Calculated properties

DFT (PBE) predicts that half-Heusler TiPtGe (F-43m) (+1% biaxial strain in the (111) plane) has a lowest optical phonon frequency at Γ (imaginary shown as negative) of 185.7 cm⁻¹.